Computed values

Within r²SCAN, ordered Mg0.25Cd0.5Zn0.25S (space group P3m1) (under uniaxial strain of +2% in the [1-100] direction, other dimensions fixed) is found to have an electron effective mass of 0.20 m₀. ordered Si0.5Ge2.5N4 (space group Pm) (+2.4% (001) biaxial strain) was studied in PBE+D3, where its electron effective mass equals 0.26 m₀.